## MoSi₂ (molybdenum disilicide) in I4/mmm, F replacing Si at a stacking fault with (110) fault plane, displacement vector 1/4[1-11]
PBEsol on r²SCAN geometries results
remark: not checked against measurements; a lower structure may be missing
E_seg at the site nearest the fault plane, negative for binding: 0.047 eV
segregation energy at the lowest-energy site near the fault (negative = bound): -0.016 eV

## Si (silicon) in Fd-3m, Ge_Si at the (111) intrinsic stacking fault, defect charge of 0
PBEsol on rescaled r²SCAN geometries (VASP) results
remark: not checked against measurements
E_seg at the site nearest the fault plane, negative for binding: -0.007 eV
segregation energy at the lowest-energy site near the fault (negative = bound): -0.011 eV

## GaAs (gallium(III) arsenide) in F-43m, single As vacancy at an extrinsic stacking fault lying in the (111) plane, defect charge of +1
r²SCAN (VASP) results
remark: not checked against measurements; uncertain by about 0.005 eV from the potential step across the fault
dopant segregation energy at the site closest to the fault plane, taken from the side of the polar fault with the lower dopant energy, negative values meaning segregation is favored: -0.032 eV
minimum segregation energy over sites near the planar fault, for the side of the polar fault on which the defect has the lower energy, negative if bound to the fault: -0.043 eV

## AlN in P63mc, Sn on Al's site at the prismatic stacking fault on (11-20), with a shift of 1/2[1-101], charge +1
PBEsol on r²SCAN geometries results
remark: not checked against measurements
E_seg at the site nearest the fault plane, negative for binding: -0.089 eV

## ZnO (zinc(II) oxide) in P6₃mc, substitutional Al solute on the Zn site at the (0001) growth fault (I1), defect charge of +1
HSE06 on r²SCAN geometries results
remark: not checked against measurements
dopant segregation energy at the site closest to the fault plane, taken from the side of the polar fault with the lower dopant energy, negative values meaning segregation is favored: 0.028 eV
minimum segregation energy over sites near the planar fault, for the side of the polar fault on which the defect has the lower energy, negative if bound to the fault: -0.004 eV

## Ru (ruthenium metal) in Fm-3m, H in an interstitial site at the coherent twin boundary with (111) twin plane
r2SCAN results
remark: not checked against measurements
defect–fault interaction energy at the energetically preferred fault site, negative if attractive: 0.169 eV
segregation energy at the lowest-energy site near the fault (negative = bound): 0.015 eV

## Rh (metallic rhodium) in Fm-3m, Li substituting for Rh at the (111) coherent twin boundary
PBEsol on r²SCAN geometries results
remark: not checked against measurements
E_seg at the site nearest the fault plane, negative for binding: -0.135 eV

## InAs (indium(III) arsenide) in F-43m, Bi_As at the (111) intrinsic stacking fault, defect charge of 0
r²SCAN (VASP) results
remark: not checked against measurements
E_seg at the site nearest the fault plane, negative for binding: -0.007 eV
change in the fault energy per 1% of sites (of the As sites, estimated for a dilute random solution): 0.2 mJ/m²

## WSi₂ (tungsten disilicide) in I4/mmm, Ga replacing Si at a stacking fault with (110) fault plane, displacement vector 1/4[1-11]
PBEsol on r²SCAN geometries results
remark: not checked against measurements
E_seg at the site nearest the fault plane, negative for binding: -0.141 eV

## Al3Sc in Pm-3m, Mo on Al's site at the superlattice intrinsic stacking fault on (111), with a shift of 1/3[-1-12]
PBEsol on r²SCAN geometries results
remark: not checked against measurements
E_seg at the site nearest the fault plane, negative for binding: -0.226 eV

## CdTe (cadmium telluride) in F-43m, Ca_Cd at the (111) intrinsic stacking fault, defect charge of 0
PBEsol on r²SCAN geometries results
remark: not checked against measurements
E_seg at the site nearest the fault plane, negative for binding: -0.045 eV

## Cu in Fm-3m, Se on Cu's site at the extrinsic stacking fault on (111)
PBEsol on r²SCAN geometries results
remark: not checked against measurements
E_seg at the site nearest the fault plane, negative for binding: -0.165 eV

## W in Im-3m, Sb on W's site at the coherent twin boundary on (112)
PBEsol on r²SCAN geometries results
remark: not checked against measurements
E_seg at the site nearest the fault plane, negative for binding: -0.303 eV
segregation energy at the lowest-energy site near the fault (negative = bound): -0.445 eV

## TaSi₂ (tantalum disilicide) in P6₂22, In replacing Si at a stacking fault with (0001) fault plane, displacement vector 1/6[2-1-10]
PBEsol on r²SCAN geometries results
remark: not checked against measurements
E_seg at the site nearest the fault plane, negative for binding: -0.066 eV
segregation energy at the lowest-energy site near the fault (negative = bound): -0.132 eV

## InN in P63mc, Se on N's site at the I1 stacking fault on (0001), charge +1
r2SCAN results
remark: not checked against measurements
dopant segregation energy at the site closest to the fault plane, taken from the side of the polar fault with the lower dopant energy, negative values meaning segregation is favored: -0.003 eV
minimum segregation energy over sites near the planar fault, for the side of the polar fault on which the defect has the lower energy, negative if bound to the fault: -0.041 eV

## Au (gold) in Fm-3m, substitutional Nb on the Au site at the maximum of the generalized stacking fault energy (GSFE) curve for 1/6[11-2] slip on the (111) plane
r2SCAN results
remark: not checked against measurements
E_seg at the site nearest the fault plane, negative for binding: 0.122 eV
segregation energy at the lowest-energy site near the fault (negative = bound): 0.012 eV
change in fault energy per 1% of sites, estimated for a dilute random solid solution: 7.2 mJ/m²

## RhAl (rhodium aluminide) in Pm-3m, Pt substituting for Rh at the (110) antiphase boundary, 1/2[1-11] translation, with the structure then moved off ideal parallel to the fault plane
PBEsol on r²SCAN geometries results
remark: not checked against measurements
E_seg at the site nearest the fault plane, negative for binding: -0.709 eV

## NiAl (nickel monoaluminide) in Pm-3m, Cu substituting for Ni at the (112) antiphase boundary, displacement vector 1/2[11-1]
r2SCAN results
remark: not checked against measurements
E_seg at the site nearest the fault plane, negative for binding: -0.284 eV

## Al (aluminum) in Fm-3m, substitutional Ag on the Al site at the maximum of the generalized stacking fault energy (GSFE) curve for 1/6[11-2] slip on the (111) plane
PBEsol on r²SCAN geometries results
remark: not checked against measurements
E_seg at the site nearest the fault plane, negative for binding: -0.003 eV

## Pt (platinum) in Fm-3m, Ir_Pt at the (111) intrinsic stacking fault
r2SCAN results
remark: not checked against measurements
E_seg at the site nearest the fault plane, negative for binding: 0.037 eV
segregation energy at the lowest-energy site near the fault (negative = bound): -0.018 eV

## Ir (iridium) in Fm-3m, Ca substituting for Ir at the (111) coherent twin boundary
r2SCAN results
remark: not checked against measurements; the reference site may not be converged
E_seg at the site nearest the fault plane, negative for binding: -0.156 eV
segregation energy at the lowest-energy site near the fault (negative = bound): -0.172 eV

## SiC in P63mc, Al on C's site at the double Shockley stacking fault (6,2) on (0001), 4H polytype, Zhdanov numbers counted towards the Si face, charge -1
HSE06 on r²SCAN geometries (VASP) results
remark: not checked against measurements; uncertain by about 0.01 eV from the potential step across the fault
energy change on moving the guest from a bulk cubic site on its lower-energy side of the polar fault to the site nearest the fault plane (negative if bound): 0.069 eV
energy change on moving the guest from a bulk cubic site on its lower-energy side of the polar fault to the lowest-energy site near the fault (negative if bound): 0.019 eV

## GaP (gallium(III) phosphide) in F-43m, P-site vacancy at the (110)-plane antiphase boundary, after a lateral shift from the ideal structure, charge state +1
HSE06 on r²SCAN geometries (VASP) results
remark: not checked against measurements; the reference site may not be converged
E_seg at the site nearest the fault plane, negative for binding: -0.854 eV

## one platinum atom incorporated on the silicon sublattice in the outermost plane of the silicon-terminated (011) face of IrSi, c > a > b cell setting
r²SCAN+rVV10 on rescaled rev-vdW-DF2 geometries results
remark: the same calculation in rev-vdW-DF2 missed its lab check on pure metals; reference state: a whole plane shifted sideways, so it may depend on the slab's size
seg. energy (ref. like site at depth 4.5 Å, negative favors this site): -1.07 eV

## TiSi₂ (titanium disilicide) in Fddd, F replacing Si at a stacking fault with (001) fault plane, displacement vector 1/4[110], lattice parameters b < a < c
RPBE on r²SCAN geometries results
remark: not checked against measurements; a lower structure may be missing
E_seg at the site nearest the fault plane, negative for binding: -0.238 eV

## C (carbon) in Fd-3m, He interstitial at the (111) intrinsic stacking fault, defect charge of 0
r²SCAN (VASP) results
remark: not checked against measurements
defect–fault interaction energy at the energetically preferred fault site, negative if attractive: -1.460 eV

## TiN in Fm-3m, W on Ti's site at the coherent twin boundary through the cations on (111)
r2SCAN results
remark: not checked against measurements; the reference site may not be converged
E_seg at the site nearest the fault plane, negative for binding: -0.730 eV
change in fault energy per 1% of sites, estimated for a dilute random solid solution: -14.9 mJ/m²

## Co/Si-terminated CoSi(100) slab with Mo substituted for one of its top-layer Si atoms
RPBE on rescaled rev-vdW-DF2 geometries results
remark: the same calculation in rev-vdW-DF2 missed its lab check on pure metals
seg. energy (ref. like site at depth 4.4 Å, negative favors this site): -0.11 eV

## ZnTe (zinc telluride) in F-43m, Mn substituting for Zn at the (111) coherent twin boundary, rotation twin, q = 0
r2SCAN results
remark: not checked against measurements
E_seg at the site nearest the fault plane, negative for binding: -0.012 eV
change in fault energy per 1% of sites, estimated for a dilute random solid solution: -0.1 mJ/m²

## Ag in Fm-3m, Pd on Ag's site at the top of the slip by 1/6[11-2] on (111)
RPBE on r²SCAN geometries results
remark: not checked against measurements
E_seg at the site nearest the fault plane, negative for binding: 0.029 eV
segregation energy at the lowest-energy site near the fault (negative = bound): -0.001 eV

## Zr substituting for one Ni atom at a depth of 0.3 Å in Ni/Si-terminated NiSi(111), shortest axis b, longest axis c, zirconium relaxes out of the lattice site
RPBE on rescaled rev-vdW-DF2 geometries results
remark: the same calculation in rev-vdW-DF2 missed its lab check on pure metals; a host atom moved far off its site; reference state: metastable, as a structure with a displaced host atom lies lower
seg. energy (ref. like site at depth 4.0 Å, negative favors this site): -2.00 eV

## GaSb (gallium antimonide) in F-43m, Ti_Ga at the (111) intrinsic stacking fault, defect charge of +1
PBEsol on r²SCAN geometries results
remark: not checked against measurements
dopant segregation energy at the site closest to the fault plane, taken from the side of the polar fault with the lower dopant energy, negative values meaning segregation is favored: -0.131 eV